Computed values

Within PET-OMat-S (machine-learned potential), VSn2O6 (space group P42/mnm) (remark: not the ground state) is found to have a lowest zone-center optical phonon frequency (negative if imaginary) of 101.8 cm^-1.
Within SevenNet-0 (machine-learned potential), HfIrNi (space group Cmcm) is found to have a lowest zone-center optical phonon frequency (negative if imaginary) of 49.60 cm^-1.
Y3ScGeBiS2 (space group Pm) was studied in HSE06, where its lowest zone-center optical phonon frequency (negative if imaginary) equals 80.15 cm^-1.
NaCoRhF6 (space group P312) was studied in PET-OMat-S (machine-learned potential), where its lowest zone-center optical phonon frequency (negative if imaginary) equals 116.5 cm^-1.
Within rVV10, C5H8NO3PS (space group P21/c) (at 1.5 GPa) is found to have a lowest zone-center optical phonon frequency (negative if imaginary) of 61.72 cm^-1.
Within MACE-MPA-0 (machine-learned potential), ScZrP2 (space group R-3m) is found to have a lowest zone-center optical phonon frequency (negative if imaginary) of 152.9 cm^-1.
Ba2SrAl2SnS9 (space group P-3m1) was studied in MACE-MPA-0 (machine-learned potential), where its lowest zone-center optical phonon frequency (negative if imaginary) equals -70.02 cm^-1.
In8N7Sb (space group P-4m2) was studied in PBEsol, where its lowest zone-center optical phonon frequency (negative if imaginary) equals 58.13 cm^-1.
Within PET-OMat-S (machine-learned potential), ordered SnS0.75Te0.25 (space group C2/m) is found to have a lowest zone-center optical phonon frequency (negative if imaginary) of -60.18 cm^-1.
RuGaH6 (space group R-3) was studied in SevenNet-l3i5 (machine-learned potential), where its lowest zone-center optical phonon frequency (negative if imaginary) equals -97.87 cm^-1.
NiMgAs (space group F-43m) was studied in r2SCAN, where its lowest zone-center optical phonon frequency (negative if imaginary) equals 170.4 cm^-1.
NbCo2Sb (space group Fm-3m) was studied in PBEsol, where its lowest zone-center optical phonon frequency (negative if imaginary) equals -111.3 cm^-1, its reflectance at 589 nm equals 54.52 %, its real refractive index (589 nm) equals 4.325, its extinction coefficient k at 589 nm equals 3.112, its real refractive index (193 nm) equals 1.683 and its extinction coefficient k at 193 nm equals 2.379.
Cu4Ca2SiGeS8 (space group Amm2) was studied in SevenNet-l3i5 (machine-learned potential), where its lowest zone-center optical phonon frequency (negative if imaginary) equals 39.96 cm^-1.
Ga2In2Te5Se (space group P1) was studied in PET-OMat-S (machine-learned potential), where its lowest zone-center optical phonon frequency (negative if imaginary) equals 29.77 cm^-1.
Within MACE-MPA-0 (machine-learned potential), ZrRuOsAl (space group F-43m) is found to have a lowest zone-center optical phonon frequency (negative if imaginary) of 156.2 cm^-1.
In2Sc3AlN6 (space group Pm) was studied in MACE-MPA-0+D3(BJ) (machine-learned potential), where its lowest zone-center optical phonon frequency (negative if imaginary) equals 110.8 cm^-1.
Cs2Ca2PAs (space group P4mm) was studied in PBEsol, where its lowest zone-center optical phonon frequency (negative if imaginary) equals 45.01 cm^-1.
Within PBEsol, KRuF6 (space group R-3) is found to have a lowest zone-center optical phonon frequency (negative if imaginary) of 57.58 cm^-1, an energy at which optical absorption first reaches 10 per micrometre of 3.343 eV, a reflectance at 589 nm of 8.446 %, a real refractive index (589 nm) of 1.819 and an extinction coefficient k at 589 nm of 0.000.
Within rev-vdW-DF2, AuS2I (space group C2221) is found to have a lowest zone-center optical phonon frequency (negative if imaginary) of 25.27 cm^-1.
C18H8N4O2 (space group P21/c) (at 4 GPa) was studied in r2SCAN+D3(BJ), where its lowest zone-center optical phonon frequency (negative if imaginary) equals 44.42 cm^-1.
Within SCAN, Ba2ZrPbO6 (space group P4/mmm) is found to have a lowest zone-center optical phonon frequency (negative if imaginary) of 66.88 cm^-1.
Fe5PdPt6 (space group Immm) was studied in EAM (force field), where its lowest zone-center optical phonon frequency (negative if imaginary) equals 63.54 cm^-1.
Within SevenNet-l3i5 (machine-learned potential), VCrC (space group P-31m) is found to have a lowest zone-center optical phonon frequency (negative if imaginary) of 89.77 cm^-1.
Within GFN1-xTB (tight binding), ordered AlP0.5As0.5 (space group P-4m2) is found to have a lowest zone-center optical phonon frequency (negative if imaginary) of 85.90 cm^-1.
Within PBEsol, Mo3Ru4Co (space group Cmm2) is found to have a lowest zone-center optical phonon frequency (negative if imaginary) of 79.69 cm^-1.
Within PBEsol, TiFe2In (space group P4/mmm) is found to have a lowest zone-center optical phonon frequency (negative if imaginary) of 117.7 cm^-1.
HfZrTi2V2Ru2 (space group P-4m2) was studied in r2SCAN (remark: not the ground state; doubtful), where its lowest zone-center optical phonon frequency (negative if imaginary) equals 101.2 cm^-1.
CoPdNi4 (space group C2/m) was studied in PBEsol, where its lowest zone-center optical phonon frequency (negative if imaginary) equals 124.0 cm^-1.
Within SevenNet-l3i5 (machine-learned potential), InCu5Sn2 (space group Pmm2) is found to have a lowest zone-center optical phonon frequency (negative if imaginary) of 27.59 cm^-1.
Ni2Cu3Pt3Al2 (space group Pm) was studied in MACE-MPA-0 (machine-learned potential), where its lowest zone-center optical phonon frequency (negative if imaginary) equals 58.21 cm^-1.
Within PET-OMat-S (machine-learned potential), Hf2Pt3Si4 (space group P-3m1) is found to have a lowest zone-center optical phonon frequency (negative if imaginary) of 46.93 cm^-1.
Within PBEsol, Ru2Ni3PtAl6 (space group P4/mmm) is found to have a lowest zone-center optical phonon frequency (negative if imaginary) of 63.36 cm^-1.